Calculated properties

* Ba2MnZn2Sb2O2 [No. 139], (116) slab: r²SCAN surface formation energy 0.57 J/m²
* Ba6Cd2Zn [Fmmm], (021) surface: r²SCAN surface formation energy 0.39 J/m²
* intermetallic Ag6Cd [No. 148], (70-71) slab: r²SCAN surface formation energy 0.96 J/m²
* B20 manganese monosilicide [No. 198], (201) slab: r²SCAN surface formation energy 1.85 J/m²
* intermetallic La4Rh3Au [No. 25], (112) slab: r²SCAN surface formation energy 0.94 J/m²
* yttrium tungsten carbide Y2W2C3 [No. 12], (001) slab: r²SCAN surface formation energy 2.03 J/m²
* K5AsS4Br2 [No. 38], (120) slab: r2SCAN+rVV10 surface formation energy 0.30 J/m²
* Ba2La2MgZr3O12 [No. 1], (100) slab: r²SCAN surface formation energy 1.25 J/m²
* scandium zirconium oxide Sc3ZrO [No. 123], (100) slab: r²SCAN surface formation energy 1.18 J/m²
* intermetallic HfMoTc2 [No. 225], (110) slab: r²SCAN surface formation energy 2.80 J/m²
* intermetallic NaCd3 [No. 225], (301) slab: r2SCAN+rVV10 surface formation energy 0.63 J/m²
* barium zinc bismuth arsenide BaZnBiAs [No. 139], (112) slab: r2SCAN+rVV10 (remark: perhaps lowered by a distortion) surface formation energy 0.66 J/m²
* delafossite NdCuO2, (01-12) slab: r²SCAN surface formation energy 0.70 J/m²
* Al4SiO8 [C2/m], (20-1) surface: r²SCAN surface formation energy 1.19 J/m²
* indium monotelluride (InTe) [No. 140], (100) slab: GGA-PBEsol surface formation energy 0.21 J/m²
* Ca2SiO4 [P-3m1], (10-10) surface: r²SCAN surface formation energy 1.13 J/m²
* intermetallic CrPd2Cu [No. 123], (001) slab: r²SCAN surface formation energy 1.75 J/m²
* niobium cobalt silicide Nb4Co4Si7 [No. 139], (310) slab, no spin: r²SCAN surface formation energy 2.52 J/m²
* InNb3O9 [P21], (102) surface: r²SCAN (remark: perhaps lowered by a distortion) surface formation energy 0.77 J/m²
* Sr2CaWO6 [P21/c], (11-1) surface: r2SCAN+rVV10 surface formation energy 1.30 J/m²
* intermetallic Hf2Cd [No. 139], (107) slab: r²SCAN surface formation energy 1.68 J/m²
* PuBi2 [Cmcm], (001) surface: r2SCAN+rVV10 surface formation energy 0.78 J/m²
* Sc5Se3 [Pnma], (021) surface: r²SCAN surface formation energy 0.79 J/m²
* intermetallic Ni3PtGa4 [No. 146], (10-11) slab, no spin: r²SCAN surface formation energy 1.43 J/m²